Calculated properties

Calculations on a lone W adatom on 3% biaxially compressed Ru(0001) with r²SCAN+rVV10 yield a distance to the nearest Ru atom (at the easiest hop's saddle) of 2.26 Å, a height above the clean surface's outermost atom (at the easiest hop's saddle) of 1.82 Å, a Bader charge (at the easiest hop's saddle) of 0.49 e and a magnitude of its Hirshfeld spin moment (at the easiest hop's saddle) of 0.00 μB.